DFT results

At the PET-OMat-S (machine-learned potential) level, the neutral Al vacancy (4-fold site) in iridium aluminum silicide (IrAl$_6$Si$_2$) (P31m) (27 atoms per supercell, pure elements as reference) shows a formation energy of 1.24 eV.

According to rMS-RPBEl, magnesium vanadium selenide (MgV$_2$Se$_4$) (C2/m) (remark: doubtful: it includes the strain energy of another functional's geometry) has a formation energy of -0.78 eV per atom.

According to DFT (LDA), ruthenium osmium phosphide (Ru$_2$OsP$_{12}$) (P1) (remark: doubtful: it includes the strain energy of another functional's geometry) has an energy of mixing from OsP4 and RuP4 in the P-1 structure of 0.497 meV/atom.

At the DFT-r2SCAN level, lanthanum gold zinc silicide (LaAuZn$_2$Si) (Imm2) shows a volume of 19.3 Å³ per atom.

At the DFT-PBEsol level, the (110) surface of Y3Rh2In (P4/mmm) (4.8 Å film) shows a work function of 3.37 eV.

At the optPBE-vdW level, a two-dimensional (2D) nanosheet of OsOF$_3$ (Cmcm) (layer count 2) (remark: doubtful) shows a density of states within about 0.2 eV of the Fermi level of 0.153 states/eV per atom.

According to DFT-PBEsol, intermetallic TiNbCo$_2$Cu (Pmc2$_1$) has a density of states within about 0.4 eV of the Fermi level of 0.863 states/eV per atom, a shear modulus (Hill average) of 66.23 GPa, a Young's modulus (Hill average) of 178.1 GPa, a highest zone-centre vibration of the computed cell of 306.8 cm⁻¹, a Poisson's ratio (Hill average) of 0.345 and a longitudinal speed of sound in a polycrystal of 5.874 km/s.

At the DFT-r2SCAN level, neutral Pd on the Hf site in intermetallic HfPd$_3$ (Pm-3m) (32-atom supercell, Hf-rich conditions) shows a formation energy of 3.52 eV.

According to SOGGA11, a Si substitutional on Ga (site 5 of 5) in Ga$_5$AlN$_3$As$_3$ (P3m1) (1/15 substitution) has a substitution energy of -0.09 eV.

At the DFT (LDA) level, the (11-20) intermetallic Li$_3$AcBi$_2$ surface (P-3m1) (film 9.5 angstroms in thickness) shows an electron affinity of 3.26 eV.

According to DFT-PBEsol, a Si substitutional on P (site 4 of 5) in In$_4$Al$_2$NP$_5$ (Pm) (1/10 substitution) (remark: doubtful: the moment doesn't fit the electron count, so bands are partly filled on this k-mesh) has a net spin moment of the cell of 0.629 μB and a largest spin moment on one atom of 0.138 μB.

At the DFT-PBEsol level, the neutral O vacancy (next to 2 Fe) in lithium strontium iron oxide (LiSr$_4$Fe$_3$O$_{12}$) (Im-3m) (40-atom host supercell) shows a density of states within about 0.4 eV of the Fermi level of 0.264 states/eV per atom, a spin polarisation near the Fermi level of 36.04 % and a largest spin moment on one atom of 2.472 μB.

According to DFT-r2SCAN, the neutral B interstitial in intermetallic ScZrCu$_{10}$ (Pmmm) (24-atom host supercell) has a largest shift of a host atom of 1.323 Å.

At the DFT-HSE06 level, intermetallic AgCuNiSn (P2$_1$/m) shows a calculated band gap of 0.00 eV.

According to DFT-PBEsol, a Ge substitutional on Tl in palladium thallium selenide (Pd$_2$TlSe$_3$) (P-3m1) (1/6 substitution) (remark: doubtful: it relaxed to a cell whose proportions differ from the given one's by over 8%) has a substitution energy of 0.79 eV.

At the DFT-r2SCAN level, a (11-20)-oriented surface of platinum nickel oxide (PtNiO$_2$) (R-3m) (film 5.7 angstroms in thickness) (remark: not the ground state) shows a surface energy of 1.44 J/m².

At the DFT-PBEsol level, intermetallic CoPdNi$_4$ (Cmmm) shows a magnetic moment of 0.78 μB per atom.

According to mBEEF, a (1 1 0)-oriented surface of potassium strontium rhodium hydride (KSrRhH$_6$) (F-43m) (film 8.1 angstroms in thickness) (remark: doubtful: it includes the strain energy of another functional's geometry) has a surface energy of 0.43 J/m².

According to DFT (LDA), the (010) surface of Cs2SnZn2Te4 (C2/m) (9.0 Å film) has an ionization energy of 4.19 eV.

According to DFT-HSE06, intermetallic MgY$_3$Ni$_8$ (Cm) has a density of states within about 0.4 eV of the Fermi level of 0.460 states/eV per atom.

At the DFT (LDA) level, a (1 1 0)-oriented surface of tin platinum oxide (SnPtO$_4$) (I4$_1$md) (film 4.6 angstroms in thickness) (remark: doubtful: it includes the strain energy of another functional's geometry) shows a surface energy of 1.83 J/m².

At the DFT-HSE06 level, the (0 0 1) IrAsTe surface (P2$_1$3) (film 6.2 angstroms in thickness) shows an ionization energy of 5.25 eV.

According to DFT-r2SCAN, Rh8Co (I4/mmm) (remark: not the ground state) has a density of states within about 0.2 eV of the Fermi level of 1.433 states/eV per atom, a spin polarisation near the Fermi level of 18.28 % and a largest spin moment on one atom of 2.099 μB.

At the DFT-PBEsol level, the (11-20) intermetallic BaLa$_2$Co surface (R-3m) (film 8.1 angstroms in thickness) shows a work function of 2.67 eV.